DFT results

Mg2Se3S (Pm) by PET-MAD-S 1.6 (machine-learned potential) (remark: doubtful: the cell and its end members may not have kept one structure) → mixing enthalpy with respect to R-3m MgSe2 and R-3m MgS2 13.66 meV atom⁻¹
MgSeS (Cm) by HSE03 → mixing enthalpy with respect to R-3m MgSe2 and R-3m MgS2 22.13 meV atom⁻¹